Simulation summary

According to RPBE//r²SCAN+rVV10, the reaction Hf* + 4 F* + H2(g) → Hf vacancy + HfHF3(g) + HF(g) at a top Hf atom (originally bonded to 6 F) on non-crystalline HfOF2 (surface area of 1.39 nm² per cell) (remark: r2SCAN+rVV10 missed its lab check on which materials etch; one site of one small amorphous model) has an energy change of the overall reaction per etched atom of 2.75 eV.
At the ωB97M-V//r²SCAN+rVV10 level, the reaction Hf* + 4 F* + 3 CF3COOH(g) → Hf vacancy + HfF(CF3COO)3(g) + 3 HF(g) at a top Hf atom (originally bonded to 6 F; already out on the surface, 6.3 Å from its lattice site) on fluorinated monoclinic HfO2(-111), with 18.3 F per nm² (in a rebuilt form of the surface, 1.31 nm² cell) (remark: r2SCAN+rVV10 missed its lab check on which materials etch; the surface has many rebuilt forms, and lower ones may exist; the surface is metastable, as it has a lower form) shows an energy change of the overall reaction per etched atom of 2.97 eV.
According to r²SCAN+rVV10, the reaction La* + 3 Cl* + H2O(g) → La vacancy + LaCl2(OH)(g) + HCl(g) at a top La atom (originally bonded to 8 Cl) on LaCl3(10-10) slab (surface area of 1.96 nm² per cell) (remark: this method missed its lab check on which materials etch) has an energy change of the overall reaction per etched atom of 5.47 eV.
According to rev-vdW-DF2//r²SCAN+rVV10, the reaction Zr* + 4 F* + 3 SiI4(g) → Zr vacancy + ZrFI3(g) + 3 SiFI3(g) at a top Zr atom (originally bonded to 6 F) on non-crystalline ZrF4 (surface area of 1.39 nm² per cell) (remark: r2SCAN+rVV10 missed its lab check on which materials etch; one site of one small amorphous model) has an energy change of the overall reaction per etched atom of 1.92 eV.